Simulation summary

[harmonic transition-state theory on rev-vdW-DF2] dissociation of adsorbed N2H4 into adsorbed NH2NH and H on CO-precovered Rh(111) (9.9 CO per nm²), 1.01 nm² of surface per periodic cell (remark: this method missed its lab check on clean surfaces' barriers; any barrier to entering the layer is left out): log10 of the reaction probability per collision from the gas (300 °C, if the layer doesn't block it) = 0.0